crystal  symmetry  theory  volume [Å³/atom]
Cs2Cr2Te3  P-1  DFT (r2SCAN)  41